First-principles data

compound  symmetry  method  cell volume per atom [A^3/atom]
Sn$_5$SiGe$_6$  P31m, no. 157  DFT (PBE)  28.4
CdZnS$_2$  R-3m, no. 166  DFT (LDA)  17.4